We ran r2SCAN on Ba17Hf18N36 (space group P4mm, No. 99) (remark: the magnetic order is undecided) and found that its max. atomic moment is 0.16 Bohr magnetons, its magnetisation μ0M is 0.01 T, its unsigned degree of spin polarisation at EF is 31 % and its FM stabilisation energy against the most favourable competing order is 3 meV per magnetic atom.

When Ga3Ge3HNa4O13 (space group R3c, No. 161) is calculated with r2SCAN, the calculated electronic band gap is 3.67 eV.